First-principles data

Calculations on Co₃Cl₅Br (space group Cm) with rev-vdW-DF2 yield a theoretical density of 3.872 g/cc, an average nearest-neighbour interatomic distance of 2.421 angstrom, a lattice parameter a of 15.39 angstrom, a lattice constant b of 3.521 angstrom, a length of lattice vector c of 7.081 angstrom and an angle β between the conventional lattice vectors a and c of 104.0 degrees.